Simulation summary

Formula & Symmetry & System & Functional & Result \\
\hline
Mo3IrO8 & R-3 & -0.8% biaxial strain parallel to (0001) & GGA-PBE & average volume per atom 10.2 Å³ per atom \\
ordered In0.5Ga0.5Se & - & freestanding sheet, strained +1.5% along both in-plane axes & optB86b-vdW & E_strain 3.295 meV atom⁻¹; avg. in-plane σ2D (tension > 0) 1.074 N/m \\
PtNiCu2Al4 & Pmmm & - & LDA (VWN) & DOS near EF (about ±0.2 eV) 0.249 states/eV per atom \\
EuCaMn4P4 & P2/m & +1.6% (001) biaxial strain, out-of-plane dimension fixed & GGA-PBE & maximum local spin moment 6.425 μ_B; E_strain 5.500 meV atom⁻¹; mean in-plane normal stress in the tension-positive convention 3.325 GPa \\